DFT results

reactant complex (RC) for the abstraction IrH(CO)4(g) + O(g) → Ir(CO)4(g) + OH(g), triplet state by ωB97X-D3(BJ) -> length of the Ir–H bond that is cleaved in the reaction 1.62 angstrom, iridium-hydrogen bond order from Mayer analysis for the bond that the reaction breaks 0.77, O-H internuclear distance for the bond formed in going from reactants to products 3.08 angstrom, Mayer bond order of the O–H bond formed in the reaction 0.00